DFT results

At the rVV10 level, Mo2SeTe3 (space group Pm, no. 6) shows an atomic volume of 25.8 Å³/atom.
At the DFT-HSE06 level, GeH6Rb2Si (space group Pm, no. 6) shows an atomic volume of 19.2 Å³/atom.
According to MS-B86bl, Cd2HgMgTe4 (cadmium mercury magnesium telluride) (space group Pmm2, no. 25) has an atomic volume of 35.3 Å³/atom.
According to BEEF-vdW, Cu2MgO4Si (space group C2/m, no. 12) has an atomic volume of 10.6 Å³/atom.
At the Stillinger-Weber (force field) level, Hg2STe4Zn3 (space group R3m, no. 160) shows an atomic volume of 28.2 Å³/atom.
At the MACE-MPA-0 (machine-learned potential) level, OSb2Yb4 (space group I4/mmm, no. 139) shows an atomic volume of 24.9 Å³/atom.
According to DFT-r2SCAN, intermetallic ZrIrCuIn (space group F-43m, no. 216) has an atomic volume of 16.9 Å³/atom.
At the DFT-PBEsol level, intermetallic V2Pt3 (space group I4/mmm, no. 139) shows an atomic volume of 14.0 Å³/atom.
According to DFT-r2SCAN, GaFeN8 (space group P-1) has an atomic volume of 7.9 Å³/atom.
According to PET-MAD-S 1.6 (machine-learned potential), CaScP (calcium scandium phosphide) (space group P4/nmm, no. 129) has an atomic volume of 21.8 Å³/atom.
According to PET-OMAD-S (machine-learned potential), Hf5BN4 (space group I4/m) (at 6 GPa) has an atomic volume of 11.5 Å³/atom.
According to SCAN+rVV10, SSr3Te2 (space group I4/mmm, no. 139) has an atomic volume of 34.1 Å³/atom.
At the DFT-HSE06 level, Pb2S2SnTe (space group P-3m1, no. 164) shows an atomic volume of 28.3 Å³/atom.
At the DFT-PBEsol level, Ti3Co2PtGe3 (titanium cobalt platinum germanide) (space group R32, no. 155) shows an atomic volume of 13.8 Å³/atom.
At the DFT (LDA) level, CsMgSbBr6 (space group P312) shows an atomic volume of 36.4 Å³/atom.
According to DFT-r2SCAN, Ba2RuGaO6 (space group Fm-3m) (remark: not the ground state) has an atomic volume of 12.7 Å³/atom.